[DFT-PBEsol] orthorhombic Sr2PdO4(010) (space group Pbam), 4.9 Å thin film: electron affinity = 2.9 eV
[DFT-r2SCAN] monoclinic KOsOCl4 (space group C2/m), 2D sheet, 2 monolayers: electronic DOS in a window of about ±0.2 eV centered on the Fermi energy = 0.580 states/eV per atom
[PET-OMAD-S (machine-learned potential)] orthorhombic HfZrNb3MoN6 (space group Amm2): formation enthalpy = -1.4 eV/atom
[DFT-PBEsol] monoclinic La8P4S3 (space group C2/m): computed VBM–CBM gap = 0.0 eV
[DFT-HSE06] tetragonal Sc5PtAu4(110) (space group P4/mmm), 4.7 Å thin film: E_vac − E_F = 3.7 eV
[DFT-r2SCAN] tetragonal MgLa2Cu2(101) (space group P4/mbm), 5.2 Å thin film: electronic DOS in a window of about ±0.2 eV centered on the Fermi energy = 1.101 states/eV per atom
[r²SCAN+rVV10] trigonal InMnGaF6 (space group P312) (remark: doubtful: it includes the strain energy of another functional's geometry): formation enthalpy = -2.6 eV/atom
[DFT-HSE06] monoclinic CuNiO2(100) (space group C2/m), 9.7 Å thin film (remark: doubtful: this k-mesh is coarse for a metal): electron affinity = 3.2 eV
[DFT-PBEsol] orthorhombic MnAlSi (space group Pnma): softest optical mode frequency at q = 0 (negative if unstable) = 166.8 1/cm
[DFT-HSE06] chalcopyrite ZnGeN2(110), 9.6 Å thin film: IP = 6.5 eV
[BEEF-vdW] tetragonal CaNiAsN (space group P4/nmm): electronic DOS in a window of about ±0.2 eV centered on the Fermi energy = 0.435 states/eV per atom
[DFT-HSE06] Ir2In3, (0001)-oriented film, ≈11 Å thick, In → Ga substitution at the outermost In sites: E_vac − E_F = 4.8 eV
[DFT-HSE06] orthorhombic Mg2Zn3S5 (space group Imm2), S_i[0] center, cell size N_atoms = 30: computed largest gap near E_F = 3.426 eV, computed highest occupied to lowest unoccupied eigenvalue gap = 3.426 eV
[DFT-HSE06] orthorhombic NbCrCo (space group Amm2): electronic DOS in a window of about ±0.4 eV centered on the Fermi energy = 0.762 states/eV per atom
[HISS] tetragonal HfWAg (space group P4/nmm): electronic DOS in a window of about ±0.4 eV centered on the Fermi energy = 0.328 states/eV per atom
[DFT-r2SCAN] Au7CuAl2 (space group I4/mmm): electronic DOS in a window of about ±0.4 eV centered on the Fermi energy = 0.297 states/eV per atom
[r²SCAN+D3(BJ)-ATM] trigonal RbK5As2 (space group P3m1), Cu_i[0] center, 24-atom cell, μ_i = μ_i(pure element): formation enthalpy = 1.7 eV
[r²SCAN+D3(BJ)] tetragonal Ni5SiSe2 (space group I4/mmm), 2D sheet, 2 monolayers: mean NN distance = 2.345 Å, thickness d from the bottommost to the topmost atom = 15.20 Å, average interlayer spacing = 8.845 Å
[DFT-HSE06] Ca3Ag2F8 (space group P2/m), (100) surface, 13.3 Å film (remark: doubtful: the cell may not be fully relaxed): computed VBM–CBM gap = 3.8 eV
[DFT-r2SCAN] FrK2Ag2AuBi2 (space group C2/m) (remark: doubtful): directional harmonic mean hole mass ⟨1/m_h*⟩⁻¹ = 0.427 m0
[DFT-r2SCAN] trigonal LaSnSbO6(11-20) (space group P312), 10.7 Å thin film: electron affinity = 4.2 eV
[SevenNet-0 (machine-learned potential)] Ru2NiCuAl4 (space group I4mm) (remark: without LO-TO splitting): highest-frequency Γ mode without LO–TO splitting = 333 1/cm
[DFT-r2SCAN] rhombohedral InAl4As4Sb (space group R3m), Cu_i[0] center, cell size N_atoms = 40 (remark: doubtful: the moment doesn't fit the electron count, so bands are partly filled on this k-mesh): computed highest occupied to lowest unoccupied eigenvalue gap = 0.000 eV
[PET-MAD-S 1.6 (machine-learned potential)] cubic HfPdCuIn (space group F-43m): volume = 17 Å^3/atom
[DFT-r2SCAN] LaPS (space group Pnma), Ge substituting for P, 1 in 8 (remark: doubtful: the moment doesn't fit the electron count, so bands are partly filled on this k-mesh): computed highest occupied to lowest unoccupied eigenvalue gap = 0.000 eV
[DFT-PBEsol] Mg6VCrO8 (space group P4/mmm): electronic DOS in a window of about ±0.4 eV centered on the Fermi energy = 0.096 states/eV per atom, spin polarisation in the vicinity of the Fermi level = 43.57 %, maximum local spin moment = 3.237 μ_B
[DFT (LDA)] cubic TaVRuAl(110) (space group F-43m), 8.7 Å thin film: electronic DOS in a window of about ±0.2 eV centered on the Fermi energy = 0.948 states/eV per atom, spin polarisation in the vicinity of the Fermi level = 21.11 %, maximum local spin moment = 1.697 μ_B
[TASK] monoclinic HfZr3S3Se5 (space group Cm), Bi_Zr center (next to 2 S and 4 Se), 1-in-6 replacement: computed largest gap near E_F = 1.228 eV, computed highest occupied to lowest unoccupied eigenvalue gap = 0.000 eV
[optB88-vdW] tetragonal LaIrSiN (space group P4/nmm): electronic DOS in a window of about ±0.4 eV centered on the Fermi energy = 0.317 states/eV per atom
[optB88-vdW] orthorhombic AuAsTe (space group Pca21), 2D sheet, number of layers: 1: electron affinity = 4.1 eV
[DFT-PBEsol] Ti7Co6 (space group R-3m), (10-11) surface, 12.5 Å film: electronic DOS in a window of about ±0.2 eV centered on the Fermi energy = 1.251 states/eV per atom
[DFT-HSE06] monoclinic PdAu2Sn4(010) (space group C2/m), 8.3 Å thin film: E_vac − E_F = 4.4 eV